Calculated properties

According to r2SCAN+rVV10, CH3NH3SnBr3 [Pm, No. 6] has a convex hull distance ΔE_hull of 41 meV atom⁻¹, a cohesive energy per atom of 3.39 eV per atom, a density ρ of 3.25 g/cm^3 and an E_form (SOC) of -0.518 eV per atom.

According to r²SCAN, AlCo2Mg2 [Immm, No. 71] has an absolute value of eQV_zz/h at the cobalt nucleus of 31.1 MHz, a highest Co NQR frequency of 6.47 MHz, an electric field gradient (EFG) Vzz at aluminum nuclei of 5.15 ×10²¹ V/m², an asymmetry parameter of the electric field gradient at Al of 0.71, an absolute value of eQV_zz/h at the aluminum nucleus of 18.3 MHz and a highest Al NQR frequency of 5.07 MHz.

According to r²SCAN, La4Sr3O9 [R3, No. 146] has a La–O nearest-neighbor distance of 2.30 Å and a Sr–O nearest-neighbor distance of 2.44 Å.

According to r²SCAN, MgScYLa [F-43m, No. 216] has a Bader partial charge averaged over La sites of 0.41 e, a Bader partial charge averaged over Y sites of 0.85 e, a Bader partial charge averaged over Sc sites of -1.28 e and a Bader partial charge averaged over Mg sites of 0.02 e.

According to r²SCAN, Sn4PtRh3Sr2 [P-4m2, No. 115] has a ρλ along the worst axis of 37.7 ×10⁻¹⁶ Ω m².

According to r2SCAN+rVV10, RbSbS2 [P-1, No. 2] has a bulk modulus B0 of 22 GPa.

According to r²SCAN, AuPtMg [Cmcm, No. 63] has a Fermi-level density of states g(EF) in the presence of SOC of 0.32 per eV per atom.

According to HSE06, ZnSrKF6 [Imma, No. 74] has a highest Zn on-site moment magnitude within atom-centered spheres of 0.30 Bohr magnetons and a highest F on-site moment magnitude within atom-centered spheres of 0.17 Bohr magnetons.

At the r2SCAN+U+rVV10 level, FeTlRbBr4 [P21, No. 4] shows a largest spin magnetic moment in an atom-centered sphere of 3.52 Bohr magnetons, an average spin splitting in the highest 1 eV of occupied states of 0.008 eV, a splitting between spin-up and spin-down bands averaged over the bottom 1 eV of empty states of 0.004 eV and an energy of the lowest competing magnetic order relative to the lowest altermagnetic order of -0.1 meV per magnetic atom.

According to r²SCAN, NiIr2 [P-3m1] has a Ni-3d N(EF) per eV per Ni atom of 1.24 and an Ir-5d N(EF) per eV per Ir atom of 0.88.

According to r²SCAN, Nb9O25As [C2, No. 5] has a b-axis hole effective mass of 3.5 m0, a hole band mass in a direction inclined at 3° to [001] of 10 m0 and a mh* (3° from a*) of 11 m0.

At the r²SCAN level, Rh3Sr2Ge5 [Ibam, No. 72] shows a plasma energy ħω_p of 2.50 eV, a r.m.s. Fermi speed of 3.28 ×10⁵ m/s, a ρλ of 28.4 ×10⁻¹⁶ Ω m², a minimum plasma frequency of 2.31 eV, a plasma frequency along the direction where it is highest of 2.79 eV and a product of resistivity and electron mean free path along the most favourable axis of 22.8 ×10⁻¹⁶ Ω m².

At the r2SCAN+rVV10 level, RbNaTl2Cl4 [P2/m] shows an energy spacing of the two uppermost valence bands of 0.58 eV.

According to r²SCAN, GaCo4Se8 [F-43m, No. 216] (remark: metallic, and in good metals electrons carry most of the heat) has a bulk/shear modulus ratio of 3.93, a longitudinal wave velocity of 3.94 km/s, a shear sound velocity of 1.72 km/s, a mean acoustic wave velocity of 1.94 km/s, a θD of 215 K and a minimum lattice thermal conductivity of 0.57 W/m·K.

At the r2SCAN+rVV10 level, CdAg3Na3Br8 [R-3m, No. 166] shows a volume of 26.0 A^3/atom.

According to r2SCAN+U, MnEuRbO3 [Cmcm, No. 63] has a ΔHf of -2.29 eV per atom.